First-principles data

DFT (PBEsol) run on CoRuTa (Imma, No. 74) finished: density = 13.81 g/cc, nearest-neighbor distance averaged over all atoms = 2.548 Å, cell length a = 4.782 Å, cell length b = 4.983 Å, lattice parameter c = 6.883 Å, mean interatomic distance between cobalt and its 6 nearest neighbouring atoms = 2.422 Å
HSE06 hybrid DFT run on AlAs8Ga4InSc2 (Pm, No. 6) finished: density = 4.596 g/cc, nearest-neighbor distance averaged over all atoms = 2.492 Å, cell length a = 6.833 Å, cell length b = 4.100 Å, lattice parameter c = 14.31 Å, cell angle beta (conventional cell) = 90.16 °
r2SCAN meta-GGA run on Fr3RbCu3Ag (Fmmm) finished: density = 5.324 g/cc, nearest-neighbor distance averaged over all atoms = 3.703 Å, cell length a = 8.703 Å, cell length b = 12.33 Å, lattice parameter c = 24.48 Å, mean interatomic distance between silver and its 8 nearest neighbouring atoms = 3.772 Å
r2SCAN meta-GGA run on ordered In0.2Ga0.8Sb (Imm2, No. 44) finished: density = 5.539 g/cc, nearest-neighbor distance averaged over all atoms = 2.672 Å, cell length a = 4.397 Å, cell length b = 21.99 Å, lattice parameter c = 6.215 Å, mean interatomic distance between gallium and its 4 nearest neighbouring atoms = 2.666 Å
HSE06 hybrid DFT run on W2OsTe4 (P-1) finished: density = 9.885 g/cc, nearest-neighbor distance averaged over all atoms = 2.670 Å, cell length a = 7.078 Å, cell length b = 7.080 Å, lattice parameter c = 7.216 Å, mean interatomic distance between tungsten and its 9 nearest neighbouring atoms = 2.739 Å
HSE06 hybrid DFT run on CCuKSi (P4mm, No. 99) finished: density = 2.029 g/cc, nearest-neighbor distance averaged over all atoms = 2.088 Å, mean shortest distance from C to any other atom = 1.655 Å, mean shortest distance from Si to any other atom = 1.655 Å
r2SCAN meta-GGA run on Au12Cu3Zn (Im-3m, No. 229) finished: density = 16.71 g/cc, nearest-neighbor distance averaged over all atoms = 2.839 Å, cell length a = 8.044 Å, mean interatomic distance between copper and its 12 nearest neighbouring atoms = 2.842 Å, mean interatomic distance between zinc and its 12 nearest neighbouring atoms = 2.849 Å
HSE06 hybrid DFT run on Ga4Al2PSb3As2 (P1) finished: density = 4.800 g/cc, nearest-neighbor distance averaged over all atoms = 2.476 Å, cell length a = 7.171 Å, cell length b = 7.172 Å, lattice parameter c = 7.974 Å, mean interatomic distance between arsenic and its 4 nearest neighbouring atoms = 2.482 Å